[PBEsol ΔSCF on r2SCAN+rVV10 geometries] clean TiN(100) slab, O atom (bonded to Ti of the surface) of reacted N2O (split into N2 (on Ti) and O (on Ti)), adsorbed at an areal density of 0.86/nm² (remark: not checked against measurements; other products may be lower): core-level O 1s binding-energy shift (relative to O bonded to N in gaseous N2O, after adding the adsorbate-free surface's work function) = -9.83 eV
[PBEsol ΔSCF on r2SCAN geometries] amorphous SiO2 MIM capacitor with Pt(111) electrodes, O atom (bonded to 1 Si at 1.62 Å and 2 Pt at 2.13 to 2.14 Å; 1.5 Å outside the electrode's outer plane) in a stack (remark: atoms' shifts narrowly missed their lab check; one small model of the interface; the stack has a lower, rebuilt form; the shift's zero is unsure by a few tenths of an eV): core-level O 1s binding-energy shift (relative to the mean line 3 to 5.5 Å from the metal in the amorphous SiO2) = -1.61 eV, initial-state part of the O 1s shift (relative to the mean line 3 to 5.5 Å from the metal in the amorphous SiO2) = 0.83 eV, final-state (screening) part of the O 1s shift (relative to the mean line 3 to 5.5 Å from the metal in the amorphous SiO2) = -2.44 eV
[r2SCAN ΔSCF on HSE06 geometries] SiO2/Si(110) system with nitrogen incorporation, O atom (bonded to 2 Si at 1.62 to 1.66 Å with an angle of 145°; 3.4 Å from the defect's centre; 0.5 Å into the amorphous SiO2 from the interface) at a Si dangling bond (backed by three Si, a centre of the Pb family) (charge 0; spin moment 1 μB; 1.0 Å into the Si from the interface) in a stack (remark: atoms' shifts narrowly missed their lab check; one small model of the interface; the mean of any spin-split line): core-level O 1s binding-energy shift (relative to the same atom without the defect) = 0.00 eV
[r2SCAN ΔSCF] amorphous In-Zn oxide (In:Zn = 2:1), O atom (neighbours Zn at 1.99 Å (which has 4 O), In at 2.13 Å (5 O), In at 2.19 Å (7 O), In at 2.37 Å (5 O); 2.57 Å from the defect) at an O vacancy holding two H (charge 0; as two H on metals; the missing O was bonded to 4 In; nearest metals In at 2.1 Å, In at 2.2 Å, In at 2.7 Å, In at 3.0 Å and In at 3.5 Å) (remark: not checked against measurements; a learned potential made the glass; the structure isn't a minimum in HSE06): core-level O 1s binding-energy shift (relative to its element's mean in the defect-free film) = -0.63 eV
[HSE06 ΔSCF] amorphous SiO2 on (010) β-Ga2O3, O atom (bonded to 4 Ga at 1.82 to 2.18 Å; 2.3 Å into the β-Ga2O3 from the interface) in a stack (remark: atoms' shifts narrowly missed their lab check; one small model of the interface): core-level O 1s binding-energy shift (relative to the mean line inside the β-Ga2O3) = 0.10 eV
[HSE06 ΔSCF on r2SCAN geometries] InGaZnO4 in a low-density amorphous state at 5.24 g/cm³, O atom (of a hydroxyl; neighbours In at 2.02 Å (which has 4 O), In at 2.12 Å (5 O); H at 0.996 Å; 1.0 Å from the defect) at interstitial H (charge +1; as a hydroxyl; nearest metals Zn at 2.4 Å, In at 2.5 Å, In at 2.7 Å, In at 2.7 Å and Zn at 3.6 Å) (remark: a learned potential made the glass; without the cell's charged background, about 0.2 eV higher per unit of positive charge): core-level O 1s binding-energy shift (relative to its element's mean in the defect-free film) = 0.94 eV
[LAK ΔSCF on r2SCAN geometries] amorphous In-Ga-Zn-O (In:Ga:Zn = 1:1:2), O atom (of a hydroxyl; neighbours Zn at 2.06 Å (which has 5 O), Zn at 2.12 Å (5 O), In at 2.20 Å (5 O); H at 0.995 Å; 1.0 Å from the defect) at interstitial H (charge -1; as a hydroxyl; nearest metals In at 2.5 Å, In at 2.6 Å, Zn at 2.6 Å, Zn at 2.8 Å and In at 2.9 Å) (remark: a learned potential made the glass; metals trap two of the electrons, and in HSE06 such forms are almost never as stable as charge +1; without the cell's charged background, about 0.2 eV higher per unit of positive charge): core-level O 1s binding-energy shift (relative to its element's mean in the defect-free film) = 0.52 eV
[r2SCAN ΔSCF] amorphous InZnO_x (In/Zn = 1/3), O atom (neighbours Zn at 1.94 Å (which has 4 O), Zn at 1.94 Å (3 O), Zn at 1.99 Å (4 O), In at 2.13 Å (5 O); 3.09 Å from the defect) at an O vacancy holding one H (charge -1; as H on metal; the missing O was bonded to 1 In and 3 Zn; nearest metals Zn at 1.5 Å, Zn at 1.8 Å, In at 2.0 Å, Zn at 2.5 Å and Zn at 3.1 Å) (remark: not checked against measurements; a learned potential made the glass; it may ionize in a larger cell; metals trap two of the electrons, and in HSE06 such forms are almost never as stable as charge +1; without the cell's charged background, about 0.2 eV higher per unit of positive charge): core-level O 1s binding-energy shift (relative to its element's mean in the defect-free film) = 0.77 eV